{"compound": "Ti6Pb2O", "space_group": "P-3m1", "system": "(10-10) surface, 10.3 Å film", "method": "DFT (r2SCAN)", "mean distance to the nearest neighbour [Å]": 2.283, "distance between the film's outermost nuclei [Å]": 8.908, "shortest distance between two atoms [Å]": 2.014}
{"compound": "orthorhombic CuHgSI", "space_group": "Pna21", "system": "(010) surface plane, d_slab = 8.3 Å", "method": "DFT (r2SCAN)", "mean distance to the nearest neighbour [Å]": 2.371, "distance between the film's outermost nuclei [Å]": 6.691, "shortest distance between two atoms [Å]": 2.193}
{"compound": "hexagonal ScCuIn", "space_group": "P63/mmc", "system": "(11-20) surface plane, d_slab = 9.0 Å", "method": "DFT (r2SCAN)", "mean distance to the nearest neighbour [Å]": 2.699, "distance between the film's outermost nuclei [Å]": 7.283, "shortest distance between two atoms [Å]": 2.562}
{"compound": "monoclinic Y5CS5", "space_group": "C2/m", "system": "(010) surface plane, d_slab = 8.1 Å", "method": "DFT (r2SCAN)", "mean distance to the nearest neighbour [Å]": 2.604, "distance between the film's outermost nuclei [Å]": 6.567, "shortest distance between two atoms [Å]": 2.465}